First-principles data

* short-circuited CoSi<sub>2</sub>/o-Hf<sub>0.5</sub>Zr<sub>0.5</sub>O<sub>2</sub>/CoSi<sub>2</sub> heterostructure (polar Pca2_1 phase, Si-terminated electrodes, all layers (111)-oriented), 6 cation planes thick, ordered alloy, fluorite-type CoSi2 strained to fit the film, abrupt single-domain model, polarization counted from cubic fluorite, at the interface that the polarization points away from: r2SCAN+rVV10 (remark: not checked against measurements) areal density of contacts from the film's O to the electrode's Si 6.6 per nm², shortest length of contacts from the film's O to the electrode's Si 1.69 Å, mean length of contacts from the film's O to the electrode's Si 1.75 Å, areal density of contacts from the film's Hf to the electrode's Si 11.0 per nm², shortest length of contacts from the film's Hf to the electrode's Si 3.08 Å, mean length of contacts from the film's Hf to the electrode's Si 3.25 Å